Compound & Symmetry & Case & Theory & Remark & ⁹¹Zr quadrupole coupling constant C$_Q$ [MHz] \\
\hline
monoclinic zirconium(IV) oxide & P2$_1$/c & Cl–F defect pair (Cl$_\text{O}$–F$_\text{O}$), charge -1, spin 1/2, on the O site with 3 Zr at a mean 2.09 Å and the O site with 3 Zr at a mean 2.09 Å, about C1 symmetry, nucleus: Zr with 7 O at 2.06 to 2.26 Å, 3.19 Å from the atom with the most spin & DD-PBE0 on HSE06 geometries & not checked against measurements; this charge is never the stable one & -11.7 \\